| compound | symmetry | case | theory | remark | result |
|---|---|---|---|---|---|
| monoclinic HfO2 | P21/c | vacancy of Hf next to a vacancy of O, charge -1, spin 1/2, on the O site with 3 Hf at a mean 2.08 Å, about C1 symmetry, nucleus: O with 4 Hf at 2.14 to 2.26 Å, 2.74 Å from the atom with the most spin | DD-PBE0 on HSE06 geometries | this charge is never the stable one | isotropic hyperfine parameter a for ¹⁷O -5.59 MHz; ¹⁷O axial hyperfine parameter b with A∥ = a + 2b -3.59 MHz; ¹⁷O CQ -0.78 MHz; Voronoi spin population of the atom 0.018 electrons |
| aqueous [Fe(C3H4N2)(OH)(H2O)4]²⁺ | - | octahedral, sextet, ligand bound by 1 ring N, protonated at ring N; ligand, in any protonation state: pyrazole | ωB97M-V/SMD//B3LYP-D4 with no outer waters | - | Wiberg bond index between Fe and the ring N of the ligand 0.30; WBI(Fe–OH) 0.70; lowest Fe–H2O bond order (Wiberg) 0.15; largest Fe–O(water) Wiberg bond index 0.21 |
| InGaZnO4 in the amorphous state | - | O atom (bonded to 2 In, 1 Ga and 1 Zn; 3.26 Å from the defect) at interstitial H (charge -1; as a hydroxyl; nearest metals Zn at 2.2 Å, Ga at 2.2 Å, Ga at 2.6 Å, Zn at 2.8 Å and In at 3.1 Å) | DFT-r2SCAN | such values missed their lab check; a learned potential made the glass; metals trap two of the electrons, and in HSE06 such forms are almost never as stable as charge +1; includes a lasting rearrangement of the glass | ¹⁷O quadrupolar coupling constant C_Q -3.26 MHz; asymmetry parameter η of the electric field gradient tensor 0.47 |
| α-cristobalite SiO2(101) with 4.9 single silanols per nm² | - | band of the Si-O stretch of O bonded to Ga and Si (one mode per cell) at the reacting site after the step O-H* + GaMe3 → O-GaMe2* + CH4, 1.6 nm² cell | DFT-PBEsol | not checked against measurements; the product may have lower forms; rough, from few k-points | integrated IR absorption intensity per cell, summed over both in-plane polarisations 150 km/mol |
| Ru | P63/mmc, hexagonal | substitutional cadmium dopant | RPBE + defect scattering theory | - | orientationally averaged specific residual resistivity (dilute limit) 6.48 μΩ cm per at.% |
| P42/nmc Hf0.5Zr0.5O2 containing 6.25 cation% Y, compensating O vacancies on 1.56% and further uncompensated O vacancies on 1.56% of the O sites | - | stress-free, Hf15Zr15Y2O62 SQS supercell, one configuration | DFT-PBEsol | not checked against measurements | ε∞ (mean) 5.53 |
| Si(100)-(2×1), with one F on each dimer atom | - | etch step (*Si)GeF3 + F2(g) → *SiF + GeF4(g) (F2 breaking the last Ge-Si back bond; once the site has reacted with 2 F2; Ge in place of the reacting Si atom), 1.18 nm² cell | HSE06-D3(BJ)//r2SCAN+rVV10 | not checked against measurements | reactant adsorption energy before reaction (negative means binding) -0.03 eV; ΔE_rxn (separated reactants → separated products) -6.13 eV |
| (0001)-oriented SiC (4H polytype) with one hydrogen atom bonded to each uppermost silicon atom | - | band of the Si-H stretch of SiH bonded to three C (12 modes per cell), in-plane cell area of 1.0 nm² | rev-vdW-DF2 | not checked against measurements | IR intensity per cell from the dynamic dipole normal to the surface 190 km/mol |
| an O dangling bond (backed by one Si) near the interface of SiO2 on Si(001) (model 3) | - | 5.4 Å into the amorphous SiO2 from interface 1 | HISS | one site in one model; shallow levels aren't counted | ground-state charge state in the p-type limit (EF at the Si VBM) 0.00 e; stable charge q with the Fermi energy at the bottom of the Si conduction band -1 e |
| 2-atom palladium cluster on the (0001) surface of cobalt | - | most stable structure located, not reacted with the substrate | r2SCAN+rVV10 | this method missed its lab check | average adatom–adatom binding energy per atom of the cluster, isolated-adatom reference (positive = attractive) 0.16 eV; adatom detachment energy (one atom, final state an isolated adatom) 0.32 eV; average binding energy per atom of the supported cluster, free-atom reference (positive = bound) 4.05 eV |
| bare alpha-Al2O3 (0001) | - | Al atom (bonded to O and 2 C, and to 3 O of the surface) of intact adsorbed AlMe2(OiPr), θ = 0.73 nm⁻² | r2SCAN ΔSCF on r2SCAN+rVV10 geometries | not checked against measurements; at best metastable, as a reacted form is lower | Al 2p3/2 BE shift from Al coordinated to O and 2 C in dimethylaluminum isopropoxide (DMAI) vapor 0.49 eV; initial-state part of the Al 2p3/2 shift (relative to Al bonded to O and 2 C in gaseous AlMe2(OiPr)) 1.76 eV; final-state (screening) part of the Al 2p3/2 shift (relative to Al bonded to O and 2 C in gaseous AlMe2(OiPr)) -1.27 eV |
| (10-10)-oriented β-phase Si3N4 with 3 F in place of each of 6.0 N atoms per nm² of its originally bare surface | - | reaction N(surface) + 3/2 F2(g) → 3 F(surface) + 1/2 N2(g), surface area of 1.32 nm² per cell | r2SCAN+rVV10 | not checked against measurements; a rebuilt layer, which a real surface needn't reach | mean energy change of the reaction on going from zero to this coverage -12.61 eV |
| reaction MoOF4(g) + 2/9 (CH3)3CNH2(g) → Mo(s) + 7/9 CF2O(g) + 1/9 CO2(g) + 1/9 N2(g) + 22/9 HF(g) | - | - | rev-vdW-DF2 | this method missed its lab check, putting depositions too far uphill | ΔE_rxn (electronic) 3.23 eV; reaction free energy ΔG(T = 200 °C, pi = 1 bar for each gas) 1.69 eV; reaction free energy ΔG(T = 300 °C, pi = 1 bar for each gas) 1.39 eV; reaction free energy ΔG(T = 400 °C, pi = 1 bar for each gas) 1.09 eV |
| gas-phase dissociative electron attachment e⁻ + BF3(SMe2) → BF2(SMe2)⁻ (as loosely held pieces) + F | - | - | PBE0-D3(BJ)//ωB97X-D3(BJ) | not checked against measurements | Eth (thermochemical, 0 K) 6.29 eV |
| K adatom on a free-standing 1T-PtSe2 monolayer containing a single top-layer Se vacancy | - | - | HSE06+rVV10 on r2SCAN+rVV10 geometries | the same calculation in r2SCAN+rVV10 missed its lab check | E_bind at the most favourable binding site, free-atom reference, positive when bound 2.99 eV; lowest-energy-site energy with respect to an adatom on the pristine monolayer -1.06 eV |
| amorphous In-Ga-Zn oxide (In:Ga:Zn = 4:2:3) | - | In atom (bonded to 5 O; 3.93 Å from the defect) at an O vacancy holding one H (charge -1; as H on metal; the missing O was bonded to 1 In, 1 Ga and 2 Zn; nearest metals Ga at 1.7 Å, Zn at 2.1 Å, In at 2.5 Å, Zn at 2.9 Å and Zn at 3.5 Å) | DFT-r2SCAN | such values missed their lab check, which had only other elements; a learned potential made the glass; it may ionize in a larger cell; metals trap two of the electrons, and in HSE06 such forms are almost never as stable as charge +1 | ¹¹⁵In quadrupolar coupling constant C_Q 257 MHz; asymmetry parameter η of the electric field gradient tensor 0.83 |
| symmetric [1-10] tilt grain boundary on the (112) plane of C11b MoSi2 containing Zn in place of Si | - | areal solute density 1.22 atoms/nm² | DFT-r2SCAN | - | nearest-neighbour Zn–Si spacing (minimum) 2.24 Å; nearest-neighbour Zn–Mo spacing (minimum) 2.55 Å; Bader charge of the Zn solute -0.08 e; GB expansion along the plane normal, referenced to the clean GB 0.00 Å |
| Pca2₁ ZrO2 with 9.38% Sr on cation sites, compensated by vacancies on 4.69% of O sites | - | zero stress, single Zr29Sr3O61 SQS, single domain, axis 1 ∥ long axis, axis 3 ∥ P (fluorite reference) | DFT-HSE06 | not checked against measurements; the polar phase is strongly distorted | elastic tensor component C44 68 GPa; elastic tensor component C55 51 GPa; elastic tensor component C66 76 GPa |
| bare W(110) | - | tetrakis(dimethylamido)molybdenum adsorbed on a full inhibitor layer of (dimethylamino)trimethylsilane (bound by SiMe3(NMe2) → SiC5H14N* + ½ H2; 2.0 per nm²), 1.48 nm² cell, gas at 10 Pa | transition-state theory on rev-vdW-DF2//r2SCAN+rVV10 | not checked against measurements; with estimated vibrations | log₁₀ of the equilibrium fractional surface coverage of the undissociated molecule at 250 °C, reactions excluded -10.5 |
| fragmentation of adsorbed W(OH)F4 into WF4 and OH adspecies on Si-terminated t-WSi2(112) | - | - | optB88-vdW//rev-vdW-DF2 | the same calculation in rev-vdW-DF2 missed its lab check | activation barrier relative to the adsorbed reactant 0.23 eV |
| an isolated pair of neutral K and Os atoms | - | lowest electronic state found, spin-unrestricted | scalar-relativistic r2SCAN | - | net number of unpaired electrons at 2.2 Å 3; net number of unpaired electrons at 2.4 Å 3 |
| amorphous In-Ga-Zn-O (In:Ga:Zn = 5:1:6) | - | O atom (bonded to 3 In and 1 Zn; 2.99 Å from the defect) at interstitial H (charge +1; as a hydroxyl; nearest metals Zn at 2.5 Å, In at 2.5 Å, Ga at 2.6 Å, Zn at 2.7 Å and Zn at 3.0 Å) | LAK on r2SCAN geometries | such values missed their lab check; a learned potential made the glass; includes a lasting rearrangement of the glass | ¹⁷O quadrupolar coupling constant C_Q -2.04 MHz |
| breaking of the Hf-O bond in a cluster model of HfO2, Hf(OH)3-OHf(OH)3, on reaction with HF2⁻ in the aqueous phase | - | 3 additional explicit water molecules, 1 M etchant, pathway in which the metal first binds the incoming group | ωB97M-V/SMD//B3LYP-D4 | this method missed its lab check; the metal has fewer neighbors than in many solids, so may react far more easily than its film; the metal may hold too few waters; ωB97M-V's barriers on metals are below measured ones; forms with a further bridge, which can be much lower, were left out | gas-phase electronic component of the free-energy barrier at 25 °C 28.0 kJ mol⁻¹; continuum solvation contribution to the Gibbs energy of activation at 25 °C 29.3 kJ mol⁻¹; zero-point vibrational energy (ZPVE) contribution to the Gibbs energy of activation at 25 °C -5.2 kJ mol⁻¹; thermal enthalpy term in the activation free energy at 25 °C 2.1 kJ mol⁻¹; −TΔ‡S (25 °C) -6.0 kJ mol⁻¹ |
| rutile MgF2 | P42/mnm, tetragonal | substitutional germanium on the magnesium site | DD-RSH-CAM | - | most positive thermodynamically stable charge state 2 e; lowest charge state that is stable -2 e |
| substitutional Al at the Zr site 1.1 Å below the Si-terminated ZrSi2(021) surface | - | axes c < a < b | RPBE on rescaled rev-vdW-DF2 geometries | the same calculation in rev-vdW-DF2 missed its lab check on pure metals | substitution energy of Al for Zr relative to bulk Al and bulk Zr 2.64 eV |
| amorphous TiO2 with 4.1 OH per nm² | - | reaction Ru(tmm)(CO)3 → Ru(tmm)(CO)2* + CO (Ru(tmm)(CO)3 = tricarbonyl(trimethylenemethane)ruthenium), 1.46 nm² cell, gas at 10 Pa | transition-state theory on rev-vdW-DF2//r2SCAN+rVV10 | this method missed its lab check on sticking probabilities; a lower path may exist; one patch of a glass that a learned potential made; with estimated vibrations | log10(net TOF / s⁻¹) at 150 °C, without competing reactions -14.0; log10(net TOF / s⁻¹) at 250 °C, without competing reactions -11.5; log10(net TOF / s⁻¹) at 350 °C, without competing reactions -9.8; log10(net TOF / s⁻¹) at 450 °C, without competing reactions -8.5 |
| non-crystalline In-Zn oxide of metal composition In:Zn = 1:1 | - | O atom (neighbours Zn at 1.91 Å (which has 4 O), Zn at 1.95 Å (4 O), In at 2.09 Å (6 O)), pristine structure from quench run 2, 1 eV line broadening, absolute energy scale set by the measured peak of ZnO | LAK with a full core hole on r2SCAN geometries | such values missed their lab check; a learned potential made the glass | E_onset (O K-edge, σ = 0.25 Mb) 531.16 eV; centre of gravity of the oxygen K-edge X-ray absorption spectrum over 528–548 eV 538.40 eV; O K-edge NEXAFS peak position (1st of 3) 533.3 eV; O K-edge absorption peak energy (2nd of 3 peaks) 537.5 eV; energy of the 3rd of 3 absorption maxima at the oxygen K edge 546.8 eV |
| amorphous In-Ga-Zn-O (In:Ga:Zn = 4:1:1) | - | In atom (with a share of the trapped electrons; neighbours O at 2.10, 2.17, 2.24 and 2.29 Å; nearest metal In at 2.92 Å; 1.67 Å from the defect) at an O vacancy holding one H (charge -1; as H on metal; the missing O was bonded to 3 In and 1 Ga; nearest metals In at 1.6 Å, In at 1.7 Å, In at 2.5 Å, In at 3.3 Å and In at 3.4 Å) | HSE06 on r2SCAN geometries | such values missed their lab check, which had only other elements; a learned potential made the glass; it may ionize in a larger cell; metals trap two of the electrons, and in HSE06 such forms are almost never as stable as charge +1; the sign means little, as η is near 1 | ¹¹⁵In quadrupolar coupling constant C_Q 263 MHz; asymmetry parameter η of the electric field gradient tensor 0.98 |
| single Si-for-Al substitution 4.4 Å under the mixed Al–Ir termination of IrAl(110) | - | - | RPBE on rescaled rev-vdW-DF2 geometries | the same calculation in rev-vdW-DF2 missed its lab check on pure metals | substitution energy of Si for Al relative to bulk Si and bulk Al 0.93 eV |
| Er-doped m-HfO2 (P21/c), 18.8 cat% Er, with 4.69% compensating O vacancies | - | stress-free, Hf26Er6O61 SQS supercell, one configuration | DFT-r2SCAN | - | average clamped static dielectric constant 16.9; lowest principal static κ at fixed strain 15.1; middle principal static relative permittivity at fixed strain 17.4; maximum principal value of the clamped static dielectric tensor (constant strain) 18.4 |
| ordered Hf0.5Zr0.5O2 | P-1, triclinic | titanium at an interstitial site, ordered alloy, at the chemical-potential limit that minimizes the defect formation energy, μ_Ti = -0.28 eV referenced to the element | r2SCAN with HSE06 band edges | a lower state may be missing; an unsure finite-size correction; not checked against measurements | formation energy in the +4 charge state with the Fermi level at the valence band maximum -10.65 eV |
| tetragonal P42/nmc Hf0.5Zr0.5O2 with La substituting 6.25% of the cation sites and charge-compensating vacancies on 1.56% of the O sites | - | epitaxially strained to the (111) plane of the polar phase at -3% biaxial strain, in its own lowest-energy orientation, single Hf15Zr15La2O63 SQS | HSE06 on r2SCAN+rVV10 geometries | not checked against measurements; the tetragonal cell is distorted, and is tetragonal only on average | theoretical VBM–CBM gap (counting any defect levels) 5.50 eV |